RPBE + Boltzmann transport gives WNi4 (I4/m) (remark: the same calculation in r2SCAN missed its lab check) a phonon-limited electrical resistivity along a at 373 K of 45.7 μΩ-cm, a ρ_c(373 K), phonon-limited of 27.7 μΩ-cm and an orientationally averaged phonon-limited resistivity at 373 K of 37.5 μΩ-cm.